DFT results

With r2SCAN+rVV10, we obtain for P21/c Hf0.5Zr0.5O2 co-doped with 6.25% La on the cation sublattice and 3.12% Cl on the anion sublattice (σ = 0, single SQS configuration, Hf15Zr15La2O62Cl2) a β angle of 98.5 degrees and a V per cation of 35.61 Å³.